## ordered InP0.6As0.4 (11-20) (R-3m), slab thickness = 7.8 Å
r²SCAN results
remark: doubtful
average DOS within approximately ±0.2 eV of the Fermi level: 0.308 states/eV per atom

## Nb4Mo3Cr (P4/mmm), (110) surface, 4.5 Å film
HSE12 results
total magnetic moment per atom: 0.5 Bohr magnetons per atom